DFT results

According to r2SCAN+rVV10, CuAlSnS4 (No. 74) has a cell volume per atom of 18.8 Å³/atom.
According to the study of a defect (r2SCAN, against HSE06's band edges), carbon at an interstitial site (C(i)) in MgTa2N3 (No. 193) has a mid-gap defect formation energy in the most favourable chemical-potential limit of 5.99 eV and an interstitial formation energy at mid-gap (elemental reference) of 5.99 eV.
According to RPBE, the (100) surface of cubic nickel diphosphide has an adsorption energy of atomic oxygen at the GGA-RPBE level of 0.36 eV, an adsorption energy of atomic carbon at the GGA-RPBE level of 3.37 eV and a RPBE adsorption energy difference E_ads(C) − E_ads(O) of 3.014 eV.
At the r2SCAN meta-GGA level, a neutral missing oxygen atom (V(O)) in LuBiO3 (No. 161) (O-rich growth conditions) shows a formation enthalpy of 4.73 eV.
At the r2SCAN meta-GGA level, Sc2Mg2Ru (No. 139) shows a ρ of 3.86 g/cm³, an E_hull (compound itself excluded from the hull) of -7 meV/atom, an atomization energy per atom of 3.90 eV atom⁻¹ and a total DOS at the Fermi energy of 0.45 per eV per atom.
According to r2SCAN+rVV10, Na3GeTe3 (C2/c) has a net magnetization of 0.00 μB per atom.
According to DFT (PBEsol), CaZn11 (No. 141) has a ρ of 6.89 g/cm³, an E_hull (compound itself excluded from the hull) of -4 meV/atom and a total DOS at the Fermi energy of 0.18 per eV per atom.
According to r2SCAN+rVV10, LiTi5Te10 (No. 2) has a formation energy of -0.87 eV atom⁻¹.
At the r2SCAN meta-GGA level, Hf3O3N2 (No. 63) shows a G-modulus of 83 GPa and a Young's modulus of elasticity of 218 GPa.
At the the study of a defect (r2SCAN, along one configuration coordinate) level, gallium-site nickel (Ni(Ga)) in GaAl3N4 (No. 6) shows a full width at half height of the defect luminescence band at 300 K of 0.49 eV and a Huang-Rhys factor of the defect of 6.4.
According to r2SCAN meta-GGA, the (110) surface of Hf4NiGa (No. 124) has a γ_surf of 2.12 J/m^2.
At the HSE06 hybrid DFT level, Nd2MnGaO6 (No. 14) shows a cell volume per atom of 11.8 Å³/atom.
At the r2SCAN meta-GGA level, the (21-31) surface of Hf2Mn3Ir (No. 166) shows a γ_surf of 2.32 J/m^2.
At the r2SCAN meta-GGA level, hydrogen at an interstitial site (H(i)) in NdCoSi (No. 129) (remark: 4f moments left out) shows a binding energy E_b of one inserted H atom of 0.72 eV, a relaxation volume of one H interstitial of 4.8 Å^3 and a change in total magnetic moment of the cell on adding one H atom of 0.03 μ_B.
According to HSE06 hybrid DFT, K5Se3 (No. 87) has a calculated band gap of 1.54 eV.
At the r2SCAN meta-GGA level, NbMo3 (No. 225) shows a formation energy of -0.09 eV atom⁻¹.